First-principles data

With DFT-r2SCAN, we obtain for Ca-doped Pbcn HfO₂ (3.12 cat.% Ca) with compensating O vacancies on 1.56% of O sites (no applied stress, one SQS realization with cell contents Hf₃₁CaO₆₃) (remark: not checked against measurements) a total energy difference with respect to the polar Pca2_1 polymorph of 43.6 meV per formula unit. With DFT-r2SCAN, we obtain for monoclinic ZrO₂, space group P21/c, doped with boron (6.25% of cation sites) and containing 1.56% compensating oxygen vacancies (no applied stress, one SQS realization with cell contents Zr₃₀B₂O₆₃) (remark: not checked against measurements) a total energy difference with respect to the polar Pca2_1 polymorph of -61.6 meV per formula unit. Calculations on m-Hf₀.₅Zr₀.₅O₂ (space group P21/c) with substitutional La at 3.12% and Sc at 3.12% of cation sites plus charge-compensating vacancies at 1.56% of O sites (no applied stress, one SQS realization with cell contents Hf₁₅Zr₁₅LaScO₆₃) with DFT-r2SCAN (remark: not checked against measurements) yield a total energy difference with respect to the polar Pca2_1 polymorph of -41.4 meV per formula unit. With DFT (LDA), we obtain for Pbcn-phase HfO₂ with Te substituting 6.25% of the cations (no applied stress, one SQS realization with cell contents Hf₃₀Te₂O₆₄) (remark: not checked against measurements) a total energy difference with respect to the polar Pca2_1 polymorph of 124.5 meV per formula unit.